First-principles data

We ran rVV10 on the (1 0 0) tetragonal ZnMg₃O₄ surface in P4/nmm, #129 (6.0 Å film) and found that its ionization energy is 4.80 eV.
We ran r2SCAN meta-GGA on a neutral vacancy on the Cl sublattice in trigonal ThCs₂Cl₆ in P-3m1, #164 (27-atom cell) and found that its total spin magnetic moment of the cell is 1 Bohr magnetons and its maximum site-projected spin moment is 0.290 Bohr magnetons.
When the (0 1 0) orthorhombic AuLaSrSTe₂ surface in Cmcm, #63 (14.4 Å film) is calculated with HSE06 hybrid DFT, the theoretical band gap Eg is 1.32 eV.
When the (10-10) rhombohedral PtCoF₆ surface in R-3, #148 (4.3 Å film) is calculated with HSE06 hybrid DFT, the theoretical band gap Eg is 0.00 eV.
We ran HSE06 hybrid DFT on monoclinic Sc₆As₂PSb₂Bi in C2/m, #12 and found that its theoretical band gap Eg is 0.00 eV.
We ran DD-PBE0 on monoclinic ZrPbTl₂Se₄ in C2/c, #15 and found that its theoretical largest gap near EF is 0.995 eV and its theoretical E_LUMO − E_HOMO is 0.995 eV.
We ran HSE06 hybrid DFT on a neutral Ge vacancy in Sn2GeSi9 in Pmm2 (48-atom cell, from the pure elements) (remark: doubtful: it includes the strain energy of another functional's geometry) and found that its E_form is 2.19 eV.
We ran DFT (PBEsol) on the (1 0 1) tetragonal ZnMo₂Ti₃ surface in P4/mmm, #123 (6.0 Å film) and found that its WF is 3.55 eV.